Calculated properties

Within HSE06 on r2SCAN geometries, a Ga atom (bonded to 4 O; 3.56 Å from the defect) at interstitial H (charge +1; as a hydroxyl; nearest metals In at 2.6 Å, In at 2.6 Å, In at 3.0 Å, Ga at 3.0 Å and Zn at 3.3 Å) in underdense amorphous InGaZnO4 of density 4.75 g/cm³ (remark: such values missed their lab check; a learned potential made the glass; the sign means little, as η is near 1) is found to have a ⁷¹Ga C_Q of 15.9 MHz. A Ga atom (bonded to 4 O; 2.67 Å from the defect) at an O vacancy holding two H (charge 0; as two H on metals; the missing O was bonded to 2 Ga and 1 Zn; nearest metals Ga at 1.9 Å, Ga at 2.0 Å, Zn at 2.2 Å, Ga at 3.1 Å and Ga at 3.2 Å) in amorphous oxide with a metal composition of In:Ga:Zn = 1:3:2 was studied in LAK on r2SCAN geometries (remark: such values missed their lab check; a learned potential made the glass), where its ⁷¹Ga C_Q equals 17.3 MHz. Within HSE06 on r2SCAN geometries, a Ga atom (bonded to 5 O; 3.72 Å from the defect) at interstitial H (charge -1; as a hydroxyl; nearest metals Ga at 2.4 Å, Ga at 2.7 Å, In at 2.7 Å, Ga at 2.9 Å and Ga at 3.6 Å) in amorphous In-Ga mixed oxide with a molar In-to-Ga ratio of 1:5 (remark: such values missed their lab check; a learned potential made the glass; metals trap two of the electrons, and in HSE06 such forms are almost never as stable as charge +1; includes a lasting rearrangement of the glass) is found to have a ⁷¹Ga C_Q of 21.1 MHz. Within DFT (r2SCAN), a Ga atom (neighbours O at 1.81, 1.82 and 1.90 Å; H at 1.61 Å; nearest metal Zn at 2.77 Å; 1.61 Å from the defect) at an O vacancy holding one H (charge +1; as H on metal; the missing O was bonded to 1 In, 2 Ga and 1 Zn; nearest metals Ga at 1.8 Å, Ga at 2.1 Å, In at 2.2 Å, Zn at 2.4 Å and Zn at 3.6 Å) in amorphous In-Ga-Zn oxide (In:Ga:Zn = 1:2:1) (remark: such values missed their lab check; a learned potential made the glass) is found to have a ⁷¹Ga C_Q of -24.4 MHz and a quadrupole asymmetry parameter η of 0.77. A Ga atom (bonded to 5 O; to 6 O without the defect; 2.59 Å from the defect) at interstitial H (charge -1; as H on metal; nearest metals Ga at 1.6 Å, Ga at 1.7 Å, Ga at 2.5 Å, Ga at 2.6 Å and Ga at 3.2 Å) in amorphous Ga2O3 was studied in LAK on r2SCAN geometries (remark: such values missed their lab check; a learned potential made the glass; usually not the lowest form at this charge), where its ⁷¹Ga C_Q equals 16.6 MHz. Within LAK on r2SCAN geometries, a Ga atom (bonded to 5 O at 1.88 to 1.94 Å) in amorphous In-Ga oxide (In:Ga = 1:1) (defect-free, quenched sample 3) (remark: such values missed their lab check; a learned potential made the glass) is found to have a ⁷¹Ga C_Q of 9.2 MHz. Within DFT (r2SCAN), a Ga atom (neighbours O at 1.82, 1.85 and 1.89 Å; H at 1.56 Å; nearest metal Ga at 2.97 Å; 1.56 Å from the defect) at interstitial H (charge -1; as H on metal; nearest metals Ga at 1.6 Å, Zn at 2.1 Å, Ga at 2.6 Å, Zn at 2.7 Å and Ga at 3.1 Å) in amorphous oxide with a metal composition of In:Ga:Zn = 1:1:2 (remark: such values missed their lab check; a learned potential made the glass; usually not the lowest form at this charge) is found to have a ⁷¹Ga C_Q of -16.1 MHz and a quadrupole asymmetry parameter η of 0.38. A Ga atom (neighbours O at 1.79, 1.86 and 1.87 Å; H at 1.61 Å; nearest metal In at 2.99 Å; 1.61 Å from the defect) at an O vacancy holding two H (charge +2; as one H on metal and a hydroxyl; the missing O was bonded to 1 In and 2 Ga; nearest metals In at 1.8 Å, Ga at 1.8 Å, Ga at 2.7 Å, Ga at 2.9 Å and Ga at 3.5 Å) in amorphous In-Ga mixed oxide with a molar In-to-Ga ratio of 3:1 was studied in DFT (r2SCAN) (remark: such values missed their lab check; a learned potential made the glass), where its ⁷¹Ga C_Q equals -15.7 MHz and its quadrupole asymmetry parameter η equals 0.50.